Computed values

Within SCAN, MoIr2Al in P4/mmm (remark: doubtful: it includes the strain energy of another functional's geometry) is found to have a formation enthalpy of -0.79 eV per atom.